First-principles data

Na5LiO6 (R32)
functional: OFR2
remark: doubtful: the cell and its end members may not have kept one structure
E_mix (ref. LiO and NaO, both P-6m2): 64.69 meV/atom